With PBE+D3, we obtain for a neutral Cu-on-Ag antisite in AgCuAs2S2 (Pmn21) (24-atom cell, from the pure elements) (remark: doubtful: it includes the strain energy of another functional's geometry) an E_f of -0.21 eV.

With PBEsol, we obtain for a neutral tungsten monovacancy (VW) in trigonal Mo3N4W (P-3m1, no. 164) (32-atom cell, from the pure elements) (remark: doubtful: it includes the strain energy of another functional's geometry) an E_f of -0.10 eV.

With PET-OMAD-S (machine-learned potential), we obtain for a neutral Cu interstitial in WMoS2Se2 (P3m1) (24-atom cell, from the pure elements) (remark: doubtful: it includes the strain energy of another functional's geometry) an E_f of 0.62 eV.

With BLYP, we obtain for a neutral sodium monovacancy (VNa) (next to 4 Al, 1 Ge, 4 Na and 4 Si) in tetragonal Al2GeNa2Si (P4mm, no. 99) (24-atom cell, from the pure elements) (remark: doubtful: it includes the strain energy of another functional's geometry) an E_f of 0.62 eV.

Calculations on a neutral silicon monovacancy (VSi) (site 2 of 4) in orthorhombic Si4TiZr (Amm2, no. 38) (30-atom cell, from the pure elements) with r2SCAN+SOC (remark: doubtful: it includes the strain energy of another functional's geometry) yield an E_f of 1.08 eV.

With PBE, we obtain for a neutral N interstitial in Cu2As (P4/nmm) (24-atom cell, Cu-rich) (remark: doubtful: it includes the strain energy of another functional's geometry) an E_f of 2.95 eV.

With PBE, we obtain for a neutral Sn vacancy in SnGe7 (Pmm2) (32-atom cell, Sn-rich) an E_f of 2.18 eV.

With revPBE, we obtain for a neutral magnesium monovacancy (VMg) (site 1 of 2) in tetragonal Mg2N4SiSn (I-4, no. 82) (32-atom cell, from the pure elements) (remark: doubtful: it includes the strain energy of another functional's geometry) an E_f of 5.30 eV.

With PBEsol, we obtain for a neutral tellurium monovacancy (VTe) (next to 3 Cd and 1 Hg) in trigonal Cd2HgSeTe2 (P3m1, no. 156) (24-atom cell, from the pure elements) (remark: doubtful) an E_f of 1.72 eV.

With r2SCAN, we obtain for a neutral Sn vacancy in SnSi3 (C2) (32-atom cell, Si-rich) an E_f of 2.73 eV.

Calculations on a neutral molybdenum monovacancy (VMo) in cubic HfMo4Zr (F-43m, no. 216) (24-atom cell, from the pure elements) with revPBE (remark: doubtful: it includes the strain energy of another functional's geometry) yield an E_f of 2.86 eV.

Calculations on a neutral Sb interstitial in GeSb2S4 (R3m) (28-atom cell, from the pure elements) with r2SCAN+rVV10 (remark: doubtful: it includes the strain energy of another functional's geometry) yield an E_f of 2.25 eV.

Calculations on neutral antisite antimony on the iron sublattice (SbFe) in half-Heusler FeSbTa (24-atom cell, from the pure elements) with SevenNet-l3i5 (machine-learned potential) yield an E_f of 4.24 eV.

With r2SCAN, we obtain for a neutral silicon monovacancy (VSi) (site 9 of 9) in triclinic C2GeSi9 (P1, no. 1) (24-atom cell, from the pure elements) an E_f of 2.57 eV.

With PET-OMat-S (machine-learned potential), we obtain for neutral antisite titanium on the aluminum sublattice (TiAl) (next to 7 Al and 5 Ti) in monoclinic titanium trialuminide (C2/m, no. 12) (24-atom cell, Ti-rich) an E_f of -0.36 eV.

With r2SCAN, we obtain for neutral interstitial germanium (Ge_i) in trigonal Bi4GeTe7 (P-3m1, no. 164) (36-atom cell, from the pure elements) (remark: doubtful: it includes the strain energy of another functional's geometry) an E_f of 2.31 eV.

Calculations on a neutral nitrogen monovacancy (VN) in aluminum nitride (36-atom cell, Al-rich) with PBEsol yield an E_f of 3.10 eV.

Calculations on a neutral silicon monovacancy (VSi) (site 5 of 5) in tetragonal GeSi14Sn (P-42m, no. 111) (32-atom cell, from the pure elements) with PET-OMat-S (machine-learned potential) yield an E_f of 3.57 eV.

With LDA, we obtain for neutral antisite silicon on the germanium sublattice (SiGe) (next to 3 Si and 1 Sn) in monoclinic Ge2Si2Sn (Cm, no. 8) (30-atom cell, from the pure elements) (remark: doubtful: it includes the strain energy of another functional's geometry) an E_f of 0.09 eV.

Calculations on a neutral indium monovacancy (VIn) (next to 4 P) in trigonal AsGa3In3P5 (P3m1, no. 156) (36-atom cell, from the pure elements) with PBE (remark: doubtful) yield an E_f of 3.53 eV.

Calculations on a neutral indium monovacancy (VIn) in Heusler InMnNi2 (32-atom cell, from the pure elements) with PBE (remark: doubtful: it includes the strain energy of another functional's geometry) yield an E_f of 1.70 eV.

With r2SCAN, we obtain for a neutral silicon monovacancy (VSi) (site 3 of 9) in monoclinic GeSi3 (Pm, no. 6) (24-atom cell, Si-rich) an E_f of 3.07 eV.

Calculations on a neutral titanium monovacancy (VTi) in cubic NTi3Zn3 (Fd-3m, no. 227) (28-atom cell, from the pure elements) with PBEsol yield an E_f of 3.46 eV.

With PET-OMat-S (machine-learned potential), we obtain for a neutral interstitial boron atom (B_i) in B20 cobalt monosilicide (32-atom cell, Co-rich) an E_f of 2.96 eV.

Calculations on a neutral Sn vacancy (site 3 of 4) in Sn2GeSi5 (Cm) (48-atom cell, from the pure elements) with PBEsol (remark: doubtful) yield an E_f of 2.26 eV.

With PBEsol, we obtain for a neutral tin monovacancy (VSn) (next to 6 Ag and 3 Sc) in trigonal AgScSn (P31m, no. 157) (27-atom cell, from the pure elements) an E_f of 1.87 eV.

With LDA, we obtain for a neutral nickel monovacancy (VNi) (site 1 of 2) in monoclinic Al5Ni3 (C2/m, no. 12) (32-atom cell, Al-rich) (remark: doubtful: it includes the strain energy of another functional's geometry) an E_f of 1.09 eV.

Calculations on a neutral Sn-on-Zr antisite (next to 8 Zr) in Zr3Sn (Fm-3m) (32-atom cell, Zr-rich) with PBEsol yield an E_f of -0.82 eV.

With r2SCAN, we obtain for a neutral tungsten monovacancy (VW) (next to 4 C and 2 N) in orthorhombic C2CrN2W3 (Fmm2, no. 42) (under -2.4% of biaxial strain in the (001) plane (on the ordered crystal's own axes), 24-atom cell, from the pure elements) (remark: doubtful: it includes the strain energy of another functional's geometry) an E_f of 2.99 eV.

Calculations on a neutral H interstitial in Ag3CuI4 (P-43m) (32-atom cell, from the pure elements) with r2SCAN (remark: doubtful: it includes the strain energy of another functional's geometry) yield an E_f of 1.34 eV.

Calculations on a neutral O interstitial in Pb2TeS (R-3m) (28-atom cell, from the pure elements) with MACE-MPA-0 (machine-learned potential) yield an E_f of -0.72 eV.

With SCAN, we obtain for a neutral gallium monovacancy (VGa) in monoclinic Ga2InSb3 (Cm, no. 8) (30-atom cell, from the pure elements) (remark: doubtful: it includes the strain energy of another functional's geometry) an E_f of 2.50 eV.